Computed values

formula, symmetry, system, theory, remark, IP [eV]
PdCl2, -, sheet, HISS, -, 8.36
InGa4P5, R3m, "(11-20) surface, 7.8 Å film", PBEsol, -, 5.34
Ba2GeO4 (barium orthogermanate), No. 139, "(001) slab, 19.4 Å thick film", PBEsol, -, 3.15
alpha-cristobalite germania(100), -, 12.5 Å thick film, r2SCAN, -, 8.52
rubidium silver arsenide (Rb5AgAs2), No. 166, "(11-20) slab, 8.9 Å thick film", HSE06, -, 2.63
Na2ZrCl6 (sodium zirconium chloride), No. 148, "sheet, 1L", rVV10, -, 8.27
Li2O (lithia), No. 136, "(001) slab, 9.2 Å thick film", optB88-vdW, -, 5.28
silver manganese fluoride (Ag3MnF7), -, "(010) film, slab thickness of about 11 Å, surface indexed in the ordered cell", HSE06, -, 6.98
PtTe, P42/mmc, "(101) surface, 10.2 Å film", r2SCAN, -, 5.06
MoGeO4(110), No. 109, 6.8 Å thick film, PBEsol, -, 5.63
Al4PAs2Sb, I-42m, "(100) surface, 11.5 Å film", LDA, -, 5.19
Sr2Ba2P2O(100), No. 139, 9.6 Å thick film, PBEsol, -, 2.28
Ge2SeTe, P21/m, "sheet, 1 layer", LDA, -, 4.43
Cs2Cd2OSe2, C2/m, "(010) surface, 6.5 Å film", EV93, -, 3.98
wolframite-type indium tantalate(001), -, 5.2 Å thick film, HSEsol, -, 8.12
strontium tungsten oxide (SrW2O6), No. 12, "(010) slab, 4.4 Å thick film", PBEsol, -, 6.38
SbSeCl, No. 166, "sheet, 1L", PBEsol+D3(BJ), doubtful, 6.65
beryllium mercury sulfide (BeHgS2), No. 33, "(100) slab, 6.4 Å thick film", PBEsol, -, 6.16
Hg4MgSTe4(100), No. 119, 4.5 Å thick film, PBEsol, -, 5.23
ZnCd4S4Se(11-20), No. 160, 4.1 Å thick film, LDA, -, 6.13
YbF3 (ytterbium trifluoride), -, "(010) film, ≈10-Å-thick layer", HSE06, 4f levels left out, 10.86
MgHgS2, Pna21, "(100) surface, 14.2 Å film", HSE06, -, 6.63
ordered SnS1.5Te0.5, -, sheet, LDA, -, 6.15
magnesium tin oxide (MgSn2O3), No. 59, "sheet, 2L", MGGAC, -, 4.92